Computed values

crystal & symmetry & system & method & remark & result \\
\hline
ordered NbGa1.5Al1.5 & P-4m2 & - & HSE06 & - & calculated energy gap between occupied and unoccupied states 0.000 eV \\
GaIn5P2Sb4 & Cm & v_In^{0} defect (site 3 of 5), vs. pure elements, 24 atoms/cell & HSE06 & doubtful: it includes the strain energy of another functional's geometry & ΔEf 3.25 eV \\
Zn3Se2Te & Cc & (010) surface, 6.1 Å film & HSE12 & - & calculated lowest direct band-gap energy E_dir 3.211 eV \\
NiZr2S4 & Cm & Ni_S^{0} defect (site 2 of 4), vs. pure elements, 35 atoms/cell & GAM & doubtful: it includes the strain energy of another functional's geometry & ΔEf 3.34 eV \\
PbCd3Se2Te2 & Amm2 & (010) surface, 10.1 Å film & MS-PBEl & - & ionization energy 5.14 eV \\
ordered InP0.75As0.25 & Pm & Zn_In defect (site 1 of 8), sublattice concentration 1/16 & r²SCAN & - & lattice parameter along the a axis 7.267 angstrom; unit cell dimension b 4.153 angstrom; c 13.78 angstrom; avg. dopant–NN distance (4 neighbors) 2.445 angstrom; relative variation of the volume per atom -1.606 % \\
Sc3Si & Pnma & v_Sc^{0} defect (3-fold site), 32-site supercell & r²SCAN & - & density of electronic states g(E) within roughly 0.4 eV on either side of the Fermi level 1.116 states/eV per atom \\
Bi3Se3O & P63/m & H_O defect, sublattice concentration 1/4 & HSE06 & - & substitution energy E_sub 3.34 eV \\
CuAg9 (110) & P4/m & film thickness 9.0 Å & LDA & doubtful: it includes the strain energy of another functional's geometry & E_surf 1.66 J/m^2 \\
LaV2Si2C & P4/mmm & Ge substituting for Si, 1 in 8 & HSE06 & - & substitution energy E_sub 0.08 eV \\
In2ZnLaMg & I-4m2 & v_In^{0} defect, 25-site supercell & LDA & - & density of electronic states g(E) within roughly 0.4 eV on either side of the Fermi level 0.470 states/eV per atom \\
Cu2TeBr6 & R-3 & sheet, 1 monolayer & rVV10 & - & cleavage energy Ecl 0.30 J/m^2 \\